When C9H9CuNO2S [No. 2] is calculated with r²SCAN+rVV10, the energy of formation is -0.09 eV/atom.
We ran r2SCAN on RhV3Ta2 [No. 194] and found that its states at the Fermi level per eV per atom of its element (Ta 5d) is 0.70, its states at the Fermi level per eV per atom of its element (V 3d) is 0.92 and its states at the Fermi level per eV per atom of its element (Rh 4d) is 0.63.
We ran r²SCAN shifted to the HSE06 gap + SOC on AuNpO8Te2 [No. 12] and found that its refractive index at 589 nm (along b) is 2.05, its refractive index at 589 nm (at 24° from a) is 2.08 and its refractive index at 589 nm (at 45° from c) is 2.18.
We ran r²SCAN+rVV10 on InFeO [No. 123] and found that its field gradient Vzz (O) is -4.02 ×10²¹ V/m², its field gradient's asymmetry (O) is 0.09, its quadrupole coupling size (O) is 2.49 MHz and its highest NQR line (O) is 0.745 MHz.
We ran r2SCAN on LaCuAsP [I4/mmm] and found that its mean Bader charge (La) is 1.61 e, its mean Bader charge (Cu) is 0.19 e, its mean Bader charge (As) is -0.61 e and its mean Bader charge (P) is -1.20 e.
When Al2NiCl8 [No. 15] is calculated with r²SCAN+U+rVV10, the mean spins with what they induce (Ni) is 2 μB.
We ran r²SCAN+rVV10 on BiPtLa3 [No. 63] and found that its states at Fermi level with spin-orbit coupling is 0.90 per eV per atom.
When Mg3CaBr8 [No. 166] is calculated with r²SCAN+rVV10, the mean Bader basin volume (Ca) is 13.1 Å³, the mean Bader basin volume (Mg) is 6.0 Å³ and the mean Bader basin volume (Br) is 37.9 Å³.